Simulation summary

r²SCAN run on Fe₃Co₃Ni in I4mm, +2.4% biaxial strain in the (110) plane (remark: doubtful: the average over energy may be far from the value at the Fermi level itself, and can even change the other way) finished: DOS near EF (about ±0.2 eV) = 0.646 states/eV per atom
PBEsol run on Ti5Co4Al in P4/mmm (remark: doubtful) finished: DOS near EF (about ±0.2 eV) = 1.022 states/eV per atom, spin polarisation of the electronic states near the Fermi level = 11.80 %
PBEsol run on La₆C₂InSb in Fm3̄m finished: DOS near EF (about ±0.2 eV) = 0.586 states/eV per atom, arithmetic mean of the Voigt and Reuss shear moduli = 40.89 GPa, VRH-averaged elastic modulus E = 101.3 GPa, C11 = 132.0 GPa, C12 = 30.99 GPa, C44 = 35.49 GPa
HISS run on YNiMn in Pmma finished: DOS near EF (about ±0.2 eV) = 0.427 states/eV per atom
PBEsol run on Pt₃S₃TeSe₂ in Cm finished: DOS near EF (about ±0.2 eV) = 0.183 states/eV per atom
PBEsol run on OsFeP2 in P21/m (remark: doubtful: the average over energy may be far from the value at the Fermi level itself, and can even change the other way) finished: DOS near EF (about ±0.2 eV) = 0.451 states/eV per atom
PBEsol run on CrRh3 in Pm-3m, +1% biaxial strain in the (001) plane finished: DOS near EF (about ±0.2 eV) = 0.927 states/eV per atom, average Fermi velocity = 4.893 10⁵ m/s, spin polarisation of the electronic states near the Fermi level = 38.64 %, largest on-site spin moment = 1.719 μB, MAE (positive for easy axis) = -0.007 meV per atom, magnetocrystalline anisotropy energy per unit volume (positive values favor an easy axis) = -0.085 MJ/m³
HSE06 run on Y₂CoPdC in P4/mmm, +2% biaxial strain in the (001) plane, other dimensions held finished: DOS near EF (about ±0.2 eV) = 0.339 states/eV per atom
r2SCAN+D3(BJ) run on ZrTe2 in P63/mmc (remark: doubtful: the average over energy may be far from the value at the Fermi level itself, and can even change the other way) finished: DOS near EF (about ±0.2 eV) = 0.269 states/eV per atom
r²SCAN run on WTi₂Al₃ in Amm2 finished: DOS near EF (about ±0.2 eV) = 0.626 states/eV per atom
vdW-DF3-opt2 run on Ta₃NbRu₄ in I4/mmm, -0.8% uniaxial strain along [110] finished: DOS near EF (about ±0.2 eV) = 0.828 states/eV per atom
PBEsol run on Te in Pm3̄m finished: DOS near EF (about ±0.2 eV) = 0.574 states/eV per atom, average Fermi velocity = 15.51 10⁵ m/s
r²SCAN run on HgGa₆Al in P4/mmm, at 10 GPa (remark: doubtful) finished: DOS near EF (about ±0.2 eV) = 0.293 states/eV per atom
LDA run on LaRuPbSi in P2₁/m finished: DOS near EF (about ±0.2 eV) = 0.437 states/eV per atom
optB86b-vdW run on RhCu2Al4 in Cmmm finished: DOS near EF (about ±0.2 eV) = 0.244 states/eV per atom
BEEF-vdW run on LaY₃Ag₂ in P4/mmm, +3.6% uniaxial strain along [110] finished: DOS near EF (about ±0.2 eV) = 1.271 states/eV per atom, strain energy Es = 6.338 meV per atom, uniaxial stress (tension positive) = 1.999 GPa
HSE06 run on B2 RuAl, +3% shear strain between [001] and [110] finished: DOS near EF (about ±0.2 eV) = 0.626 states/eV per atom, average Fermi velocity = 6.708 10⁵ m/s, strain energy Es = 5.444 meV per atom, shear stress component = 4.302 GPa
PBEsol run on K2TiFCl4 in P4/mmm finished: DOS near EF (about ±0.2 eV) = 0.605 states/eV per atom, spin polarisation of the electronic states near the Fermi level = 100 %, largest on-site spin moment = 0.772 μB
mBEEF run on TiNi₇ in P6̄m2, on the lattice of VNi7 (remark: doubtful) finished: DOS near EF (about ±0.2 eV) = 0.951 states/eV per atom, spin polarisation of the electronic states near the Fermi level = -64.87 %
PBEsol run on Fe₆PtPdAg₂ in P4mm finished: DOS near EF (about ±0.2 eV) = 0.860 states/eV per atom, spin polarisation of the electronic states near the Fermi level = -52.92 %, largest on-site spin moment = 2.916 μB
PBEsol run on Sn₂PbSi₅ in Cmm2 finished: DOS near EF (about ±0.2 eV) = 0.093 states/eV per atom
rev-vdW-DF2 run on TiMoReS₆ in Cm, +3.6% uniaxial strain along [100] finished: DOS near EF (about ±0.2 eV) = 0.212 states/eV per atom, strain energy Es = 1.832 meV per atom, uniaxial stress (tension positive) = 0.814 GPa
PBEsol run on Au2InBi2 in P63/mmc, at 4 GPa finished: DOS near EF (about ±0.2 eV) = 0.332 states/eV per atom
optB88-vdW run on SrCa₃Cu₄ in P3m1 finished: DOS near EF (about ±0.2 eV) = 0.556 states/eV per atom